First-principles data

At the HSE06 on r²SCAN geometries level, an O atom (bonded to 3 Ga at 1.87 to 1.91 Å) in In-Ga-O in the amorphous phase (In:Ga at. ratio 1:5) (sample 3, generated by quenching, no defect introduced) (remark: such values missed their lab check; a learned potential made the glass) shows a ¹⁷O quadrupolar coupling constant C_Q of 6.11 MHz.

At the r²SCAN-D4/SMD//B3LYP-D4 with 12 explicit outer waters level, the aqueous equilibrium [Ba(H2O)9]²⁺ + C2H4NO2⁻ ⇌ [Ba(C2H4NO2)(H2O)8]⁺ + H2O (ligand, in any protonation state: glycinate) (remark: the same calculation in ωB97M-V/SMD missed its lab check; the method's mean absolute error on like measurements is 2.9 log units) shows a common logarithm of the equilibrium binding constant at 25 °C of 2.4.

At the HSE06 on r²SCAN geometries level, an H atom (of a hydroxyl; nearest O at 0.986 and 1.74 Å; its O has Ga at 2.12 Å (which has 5 O), In at 2.19 Å (6 O), In at 2.29 Å (6 O)) at interstitial H (charge +1; as a hydroxyl; nearest metals Ga at 2.7 Å, Ga at 2.7 Å, In at 2.8 Å, In at 2.8 Å and In at 3.0 Å) in amorphous multicomponent oxide with In, Ga and Zn cations in a mole ratio of 4:1:1 (remark: such values missed their lab check, which had only other elements; a learned potential made the glass) shows a ²H quadrupolar coupling constant (C_Q) of 0.230 MHz and an asymmetry parameter η of the electric field gradient tensor of 0.03.

At the PBEsol on HSE06 geometries level, Al on Hf's site next to Sc on Hf's site in HfO2 in Pca21 (charge -1, spin 1/2, about C1 symmetry, nucleus: Hf with 7 O at 2.06 to 2.33 Å, 3.61 Å from the atom with the most spin) (remark: this charge is never the stable one; the electron may be partly the host's own; the isotropic part lacks core polarization) shows an A_iso(¹⁷⁷Hf) of -4.31 MHz and an axial part (A∥ − A_iso)/2 of the ¹⁷⁷Hf hyperfine tensor of 0.33 MHz.

At the PBEsol ΔSCF on HSE06 geometries level, a Si atom (bonded to 2 O at 1.64 to 1.69 Å, 1 C at 1.86 Å and 1 Si at 2.48 Å; 1.5 Å from the defect's centre; 0.6 Å into the amorphous SiO2 from the interface) at an O vacancy (charge 0; 1.7 Å into the amorphous SiO2 from the interface) in a stack of heterostructure of SiO2 on 4H-SiC with (11-20) substrate orientation (remark: atoms' shifts narrowly missed their lab check; one small model of the interface; the frozen core made Si's shifts 12% too large in test molecules) shows a Si 2p binding energy shift with respect to the same atom without the defect of -0.75 eV, an initial-state part of the defect-induced Si 2p BE shift (same atom, with vs. without the defect) of -0.16 eV and a final-state term of ΔEB(Si 2p) relative to the same atom in the defect-free model of -0.59 eV.

At the HSE06 on r²SCAN geometries level, an O atom (bonded to 1 In and 3 Zn; 3.26 Å from the defect) at interstitial H (charge -1; as a hydroxyl; nearest metals Zn at 2.3 Å, Zn at 2.5 Å, In at 2.8 Å, Zn at 3.3 Å and In at 3.3 Å) in In-Zn-O in the amorphous phase (In:Zn at. ratio 1:1) (remark: such values missed their lab check; a learned potential made the glass; it may ionize in a larger cell; metals trap two of the electrons, and in HSE06 such forms are almost never as stable as charge +1; the sign means little, as η is near 1) shows a ¹⁷O quadrupolar coupling constant C_Q of -1.92 MHz.

According to transition-state theory on rev-vdW-DF2//r²SCAN+rVV10, the reaction Si-H* + AlMe3 → Si-Me* + AlHMe2 (ligand's swap with surface hydrogen) on dimerized silicon (100)-(2×1) with one Si–H bond per dimer atom (1.18 nm² supercell) (remark: not checked against measurements) has a log_10 r for barrier crossing from the gas phase (r in s⁻¹ per unoccupied site, p = 1 Torr, T = 100 °C) of -6.6, a log_10 r for barrier crossing from the gas phase (r in s⁻¹ per unoccupied site, p = 1 Torr, T = 200 °C) of -5.2, a log_10 r for barrier crossing from the gas phase (r in s⁻¹ per unoccupied site, p = 1 Torr, T = 300 °C) of -4.4, a log_10 r for barrier crossing from the gas phase (r in s⁻¹ per unoccupied site, p = 1 Torr, T = 400 °C) of -3.7, a log10 of the rate constant (s⁻¹) for reaction from the adsorbed state at 100 °C of -0.5 and a log10 of the rate constant (s⁻¹) for reaction from the adsorbed state at 200 °C of 2.1.

At the rev-vdW-DF2 level, the band of the bend of CH bonded to two C and Pt (mixed with the C-C stretch of CH bonded to two C and Pt; the highest in wavenumber of 4 such; one mode per cell) at the reacting site after the step Pt(MeCp)Me3 → C9H15Pt* + H* (Pt(MeCp)Me3 dissociates at a C-H bond of the ring's methyl) on bare Ir(111) (1.0 nm² cell) (remark: such values missed their lab check in r2SCAN+rVV10; the product may have lower forms) shows a wave number (harmonic) of 1318 1/cm.

At the r2SCAN level, the P–Mg complex (PSi–MgSi) in β-Si3N4 (minimum-energy configuration at every charge state) (remark: the supercell may bias an open shell's anisotropy; not checked against measurements) shows a lowest diagonal component of the elastic dipole tensor in its principal axes, for charge state +1 and a Fermi level at the valence band edge (positive if it swells the crystal) of 7.9 eV, a middle eigenvalue of the elastic dipole tensor, charge state +1, EF at the valence band maximum (positive for lattice expansion) of 10.1 eV and a largest principal elastic dipole component, q = +1, Fermi level referenced to and set at the VBM (positive sign for lattice dilation) of 12.7 eV.

At the r²SCAN ΔSCF on r²SCAN+rVV10 geometries level, an O atom (bonded to C and Si, and to Cu of the surface; one of 2 alike) of intact adsorbed SiMe(OMe)3 on bare Cu(111) surface (surface concentration Γ = 1.14 nm⁻²) (remark: not checked against measurements; the hole is probably overscreened in this small cell) shows a core-level O 1s binding-energy shift (relative to O bonded to C and Si in gaseous SiMe(OMe)3, after adding the adsorbate-free surface's work function) of -0.08 eV and a final-state (screening) part of the O 1s shift (relative to O bonded to C and Si in gaseous SiMe(OMe)3, after adding the adsorbate-free surface's work function) of -2.33 eV.

According to r²SCAN on HSE06 geometries, a Cr atom occupying a Si lattice site (CrSi) in sinoite (Si2N2O) (charge +1, spin 1/2, about C1 symmetry, nucleus: Si with 1 O at 1.61 Å and 3 N at 1.71 to 1.77 Å, 3.02 Å from the atom with the most spin) (remark: the isotropic part lacks core polarization) has a ²⁹Si a_iso of -31.7 MHz and a ²⁹Si anisotropic HFCC A_aniso (A∥ = A_iso + 2A_aniso) of -2.42 MHz.

At the r²SCAN+rVV10 level, GaN(0001), with NH2 on three in four of the top Ga atoms and NH3 on the rest, after adsorbing 1.0 HCl per nm² (1.05 nm² cell) (remark: a rebuilt layer, which a real surface needn't reach; the polar slab has an unscreened field) shows an average Bader charge on added H atoms coordinated to 1 N of 0.36 e and an average H–N bond length of added H bonded to 1 N of 1.018 Å.

At the PBEsol level, the band of the O-H stretch of hydrogen-bonded OH bonded to Si (the lower in wavenumber of 2 such; one mode per cell) at the reacting site after the step O-H* + O-Hf(OH)3* → (O)2Hf(OH)2* + H2O (earlier: HfCl4 binds at O-H and loses Cl as HCl, then H2O replaces the grafted group's Cl with OH, releasing HCl (three times)) on SiO2 (amorphous, surface OH: 4.1 nm⁻²) (cell area 1.5 nm²) (remark: not checked against measurements; one small patch, and a learned potential made the glass; the product may have lower forms; rough, from few k-points) shows an infrared band strength per cell, summed over the two in-plane axes of 1900 km/mol.

At the r2SCAN level, Ti impurity at the fcc-Al Σ13(510)[001] STGB (Al substitutional site, 2.1 Å off the boundary plane, 1 solute/1.22 nm²) (remark: this method missed its lab check; may depend on the cell's size) shows a segregation energy ΔE_seg from a bulk Al substitutional site (negative if bound) of 0.12 eV.

According to PBEsol, Pt_Nb at the 1/2⟨111⟩ screw dislocation in Nb in No. 229 (Burgers vector b = 1/2⟨111⟩, ξ = ⟨111⟩, linear defect density of 1 per 8.5 Å) (remark: the same calculation in r2SCAN missed its lab check in other metals; only the best place tried, as it's hardly bound or is repelled) has a segregation energy to the dislocation, sign chosen so that positive means attraction of -0.10 eV.

According to RPBE at r²SCAN's lattice, the Ge–C complex (GeAl–CO) in α-Al2O3 (charge +1, C1 symmetry, local vibrational mode: the only one) (remark: its lab check passed, but had no case like this; may lie within the host's longitudinal optical band) has a wave number within the harmonic approximation of 917 1/cm.